Simulation summary

Calculations on aluminum replacing hafnium paired with yttrium replacing hafnium in o-HfO2 (Pca21) (charge -1, spin 1/2, about C1 symmetry, nucleus: Hf with 7 O at 2.06 to 2.22 Å, 3.58 Å from the atom with the most spin) with DD-PBE0 on HSE06 geometries (remark: this charge is never the stable one; the electron may be partly the host's own; the isotropic part lacks core polarization) yield a Hf-177 isotropic HFCC of -8.76 MHz and a ¹⁷⁷Hf anisotropic hyperfine parameter b (A∥ = a + 2b) of 0.26 MHz.